{"compound": "a free-standing (001) film of 6 cation layers cut from polar orthorhombic (Pca21) ZrO2", "system": "polar axis c, 1×2 cell, with 2 × (OH⁻ added on the positive face and H⁺ added on the negative face), doped with 1 Ge for Zr per 53 Å² cell, dopants in the middle layers", "method": "r²SCAN+rVV10", "remark": "not checked against measurements", "mean change on doping in the bond vectors of cation layer 1, counted from the polarization's positive face [Å]": 0.04, "mean change on doping in the bond vectors of cation layer 2, counted from the polarization's positive face [Å]": 0.06, "mean change on doping in the bond vectors of cation layer 3, counted from the polarization's positive face [Å]": 0.21, "mean change on doping in the bond vectors of cation layer 4, counted from the polarization's positive face [Å]": 0.27, "mean change on doping in the bond vectors of cation layer 5, counted from the polarization's positive face [Å]": 0.12, "mean change on doping in the bond vectors of cation layer 6, counted from the polarization's positive face [Å]": 0.08}
{"compound": "amorphous In-Zn-O with In:Zn = 1:5", "system": "Zn atom (bonded to 4 O; 3.71 Å from the defect) at an O vacancy with one H 3.5 Å away (charge -1; as H on metal; the missing O was bonded to 1 In and 3 Zn; the metals nearest to the vacant site are In at 1.6 Å, Zn at 1.9 Å, Zn at 2.6 Å, Zn at 2.6 Å and Zn at 3.0 Å)", "method": "HSE06 on r²SCAN geometries", "remark": "such values missed their lab check; a learned potential made the glass; metals trap two of the electrons, and in HSE06 such forms are almost never as stable as charge +1; includes a lasting rearrangement of the glass", "⁶⁷Zn NQCC (C_Q) [MHz]": -24.5}
{"compound": "wet-etch step in which aqueous F⁻ together with NH₄⁺ breaks the Si-O bond of Si(OSiH₃)₂(OH)-OH (cluster model for SiO₂)", "system": "3 additional explicit water molecules, 1 M preassociated etchant, associative pathway", "method": "LC-ωPBE-D3(BJ)/SMD//B3LYP-D4", "remark": "this method missed its lab check", "reactant-complex free energy at 25 °C, referenced to the free reactants [kJ/mol]": 10.1, "free energy of the Si–F bond-forming transition state TS1 relative to the isolated reactants at 25 °C [kJ/mol]": 45.3, "G_rel of the 1st intermediate (adduct, T = 25 °C, referenced to separated reactants) [kJ/mol]": 27.9, "G_rel of the 2nd TS (2 H transfers, T = 25 °C, zero at isolated reactants) [kJ/mol]": 62.9, "ΔG(IM2) relative to isolated reactants (adduct, T = 25 °C) [kJ/mol]": 59.3, "Gibbs free energy of the third intermediate (adduct) relative to the separated reactants at 25 °C [kJ/mol]": 64.1}
{"compound": "α-quartz SiO₂", "system": "cadmium dopant on a silicon site, charge -1, spin 1/2, about C1 symmetry, nucleus: Si with 4 O at 1.57 to 1.64 Å, 4.13 Å from the atom with the most spin", "method": "PBEsol on HSE06 geometries", "remark": "the isotropic part lacks core polarization", "²⁹Si a_iso [MHz]": 7.18, "anisotropic HF interaction constant b for ²⁹Si (defined by A∥ = a + 2b) [MHz]": -0.32}
{"compound": "Ru(chd)(CO)3 adsorbed on Al-terminated RuAl(100) precovered with 6.2 CH3 per nm²", "system": "1.61 nm² cell, chd: 1,3-cyclohexadiene", "method": "rev-vdW-DF2", "net atoms-in-molecules (AIM) charge of the adsorbate [e]": -0.08, "ΔΦ (after minus before adsorption) [eV]": -0.91, "maximum harmonic vibrational wavenumber of the adsorbate [cm-1]": 3096}
{"compound": "gaseous Ag(CO)", "system": "name: carbonylsilver", "method": "binary-encounter-Bethe (BEB) theory on G0W0 levels//ωB97X-D3(BJ)", "remark": "not checked against measurements", "electron-impact total ionization cross section (TICS) at 8 eV [Å²]": 0.302, "electron-impact total ionization cross section (TICS) at 10 eV [Å²]": 0.783, "electron-impact total ionization cross section (TICS) at 12 eV [Å²]": 1.19, "electron-impact total ionization cross section (TICS) at 15 eV [Å²]": 2.27, "electron-impact total ionization cross section (TICS) at 20 eV [Å²]": 4.06, "electron-impact total ionization cross section (TICS) at 30 eV [Å²]": 6.57}
{"compound": "reaction of Ga(CH₃)₃ with HBr to form Ga(CH₃)₂Br and CH₄ in the gas phase", "method": "transition-state theory with Eckart tunneling on r²SCAN-D4//ωB97X-D3(BJ)", "remark": "the same calculation in ωB97M-V missed its lab check on rates", "common logarithm of the high-pressure limiting rate coefficient in cm³ molecule⁻¹ s⁻¹ at 100 °C": -12.6, "common logarithm of the high-pressure limiting rate coefficient in cm³ molecule⁻¹ s⁻¹ at 200 °C": -12.6, "common logarithm of the high-pressure limiting rate coefficient in cm³ molecule⁻¹ s⁻¹ at 300 °C": -12.6, "common logarithm of the high-pressure limiting rate coefficient in cm³ molecule⁻¹ s⁻¹ at 400 °C": -12.6}
{"compound": "amorphous mixed oxide of indium, gallium and zinc in the atomic proportions 2:1:3", "system": "O atom (neighbours Zn at 1.99 Å (which has 4 O), In at 2.12 Å (4 O), In at 2.19 Å (6 O), In at 2.29 Å (5 O); 2.43 Å from the defect) at an O vacancy holding one H (charge +1; as H on metal; the missing O was bonded to 4 In; nearest metals In at 2.1 Å, In at 2.2 Å, In at 2.4 Å, In at 2.7 Å and Zn at 3.0 Å)", "method": "LAK on r²SCAN geometries", "remark": "such values missed their lab check; a learned potential made the glass; the sign means little, as η is near 1", "NQCC C_Q for ¹⁷O [MHz]": 1.97, "electric field gradient asymmetry parameter": 0.98}
{"compound": "ferromagnetic Ni(111) slab with one Pt-for-Ni substitution 4.0 Å below the surface", "method": "rev-vdW-DF2", "z(Pt) − z(top atoms of clean surface) [Å]": -3.97, "Δr(Pt) relative to the lattice site [Å]": 0.04, "shortest d(Pt–Ni) [Å]": 2.51, "partial charge on Pt from Bader analysis [e]": -0.53, "change in the slab's total magnetization [μB]": -0.2, "maximum host-atom displacement Δr_max [Å]": 0.10}
{"compound": "gaseous Mn(CO)5", "system": "name: pentacarbonylmanganese", "method": "binary-encounter-Bethe (BEB) theory on G0W0 levels//ωB97X-D3(BJ)", "remark": "not checked against measurements", "peak total electron-impact ionisation cross-section [Å²]": 18.7, "electron impact energy at maximum σ_ion [eV]": 96}
{"compound": "ligand-exchange reaction SiH₂(CH₃)₂ + SiH₄ → SiH₃CH₃ + SiH₃CH₃ in the gas phase", "method": "ωB97X-D3(BJ)", "reaction entropy ΔSr (298 K, 1 bar) [J/(mol K)]": 9.1, "reaction zero-point energy change ΔE_ZPE [kJ/mol]": 1.8}
{"compound": "amorphous In-Ga-O with In:Ga = 2:1", "system": "O atom (bonded to 2 In and 2 Ga; 2.89 Å from the defect) at an O vacancy holding two H (charge +2; as one H on metal and a hydroxyl; the missing O was bonded to 1 In and 2 Ga; nearest metals Ga at 1.8 Å, Ga at 2.0 Å, In at 2.6 Å, In at 3.3 Å and In at 3.3 Å)", "method": "LAK on r²SCAN geometries", "remark": "such values missed their lab check; a learned potential made the glass; includes a lasting rearrangement of the glass", "NQCC C_Q for ¹⁷O [MHz]": -2.64}
{"compound": "non-crystalline Al₂O₃ layer over a non-crystalline SiO₂ underlayer", "system": "O atom (bonded to 3 Al at 1.81 to 1.88 Å; 1.8 Å from the defect's centre; 3.6 Å into the amorphous Al2O3 from the interface) at an O vacancy (charge +2; 5.2 Å into the amorphous Al2O3 from the interface) in a stack", "method": "HSE06 ΔSCF", "remark": "atoms' shifts narrowly missed their lab check; one small model of the interface; includes a wider rearrangement of the stack", "ΔBE(O 1s) vs. the interior mean of defect-free amorphous Al₂O₃ [eV]": 1.52}
{"compound": "orthorhombic CaSi", "space_group": "Cmcm, orthorhombic", "system": "oxygen–vacancy complex (Oᵢ–Vac_Ca), in a hole beside the vacant site", "method": "LAK + defect scattering theory", "remark": "not checked against measurements", "Δρ0,avg/c in the dilute limit [μΩ cm per at.%]": 78.2}
{"compound": "zinc-blende SiGe", "space_group": "F-43m", "system": "Y on Si's site, an ordered alloy, charge 0, spin 1/2, about Cs symmetry, nucleus: Ge with 3 Si at 2.37 to 2.39 Å and 1 Y at 2.82 Å, part of the defect and with the most spin", "method": "HSE06 hybrid DFT", "remark": "sensitive to the k-mesh", "atomic spin population (Voronoi partitioning) [electrons]": 0.387, "s-projected spin magnetization within the atom's PAW sphere [electrons]": 0.037, "p-projected spin magnetization within the atom's PAW sphere [electrons]": 0.195, "Nd↑ − Nd↓ in the atom's PAW sphere [electrons]": -0.001}
{"compound": "reactant complex of the gas-phase abstraction Co(tmeda)Cl2 + OH → Co(CH3N(CH3)CH2CHN(CH3)CH3)Cl2 + H2O", "system": "triplet; tmeda: tetramethylethylenediamine", "method": "ωB97M-V//ωB97X-D3(BJ)", "remark": "not checked against measurements; spin-contaminated", "H − H(separated reactants) at 298 K [kJ/mol]": -114.9}
{"compound": "amorphous Ga-Zn-O with Ga:Zn = 1:2", "system": "O atom (bonded to 1 Ga and 3 Zn at 1.90 to 2.12 Å), defect-free, melt-quenched sample 5", "method": "LAK on r²SCAN geometries", "remark": "such values missed their lab check; a learned potential made the glass; the sign means little, as η is near 1", "NQCC C_Q for ¹⁷O [MHz]": -3.11}
{"compound": "wurtzite ZnO", "space_group": "P63mc", "system": "Cu on Zn's site next to S on O's site, charge 0, spin 1/2, about Cs symmetry, nucleus: O with 4 Zn at 1.97 to 1.98 Å, 5.4 Å from the atom with the most spin", "method": "HSE06 hybrid DFT", "¹⁷O A-tensor eigenvalue of smallest magnitude [MHz]": -2.88, "principal component of A(¹⁷O) with the second-largest magnitude [MHz]": -2.89, "oxygen-17 hyperfine interaction tensor eigenvalue farthest from zero [MHz]": -6.37, "core contribution to the ¹⁷O Fermi contact term [MHz]": 0.89}
{"compound": "2H-AlN", "system": "yttrium–vacancy complex (Y_Al–Vac_Al), charge -1, spin 1, about Cs symmetry, nucleus: Al with 4 N at 1.87 to 1.89 Å, 1.88 Å from the atom with the most spin, mean of 2 alike", "method": "DD-PBE0 on HSE06 geometries", "remark": "the sign means little, as η is near 1", "quadrupole coupling constant CQ(²⁷Al) [MHz]": 3.22}
{"compound": "polar Pca2₁ Hf₀.₅Zr₀.₅O₂ containing Ba on 3.12% of cation sites together with compensating O-site vacancies on 1.56% of O sites", "system": "polar-phase (111) in-plane lattice, ε∥ = +2%, this phase in its lowest-energy epitaxial orientation, single quasirandom Zr₁₆Hf₁₅BaO₆₃ supercell", "method": "r2SCAN meta-GGA", "remark": "not checked against measurements", "calculated band gap (counting any defect levels) [eV]": 4.3}
{"compound": "first intermediate in the aqueous oxidation of the Ge-Si bond of Ge(SiH3)2(OH)-SiH3 (a cluster model of SiGe) by H2O2 with F⁻", "system": "3 further explicit waters, etchant at 1 mol/L, its parts already together, multistep oxidation; at this point: with the bond whole", "method": "ωB97M-V/SMD//B3LYP-D4", "Wiberg bond index (WBI) for the Ge-Si bond to the departing group": 0.59, "IAO charge on the central Ge atom [e]": 0.12, "IAO charge q(Si) of the leaving atom [e]": 0.82}
{"compound": "monoclinic ZnGaInO₄", "space_group": "P2/m, monoclinic", "system": "lithium–zinc complex (Li_Zn–Zn_Ga), Ga and Zn ordered in rows, charge -1, spin 1/2, about C1 symmetry, nucleus: O with 1 Li at 1.95 Å and 2 Zn at 1.97 to 2.01 Å, with the most spin", "method": "HSE06 hybrid DFT", "¹⁷O A-tensor eigenvalue of smallest magnitude [MHz]": 79.5, "principal component of A(¹⁷O) with the second-largest magnitude [MHz]": 81.3, "oxygen-17 hyperfine interaction tensor eigenvalue farthest from zero [MHz]": -308, "core contribution to the ¹⁷O Fermi contact term [MHz]": 111}
{"compound": "theta-Al₂O₃", "system": "vacancy–hydrogen complex (Vac_Al–Hᵢ), charge +1, spin 3/2, on the Al site with 4 O at a mean 1.77 Å, about Cs symmetry, nucleus: H with 1 O at 0.96 Å, part of the defect, 6.31 Å from the atom with the most spin", "method": "HSE06 hybrid DFT", "A_iso(¹H) [MHz]": -0.02, "axial component b of the ¹H hyperfine tensor (with A∥ = a + 2b) [MHz]": 0.86, "atomic spin population (Voronoi partitioning) [electrons]": 0.000}
{"compound": "c-In₂O₃", "system": "technetium dopant on an indium site, charge +2, spin 1, on the In site with 6 O at a mean 2.19 Å, about C2 symmetry, nucleus: In with 6 O at 2.10 to 2.37 Å, 3.41 Å from the atom with the most spin, mean of 2 alike", "method": "DD-PBE0 on HSE06 geometries", "¹¹⁵In nuclear quadrupole coupling constant [MHz]": -82.2, "atomic spin population (Voronoi partitioning) [electrons]": 0.005}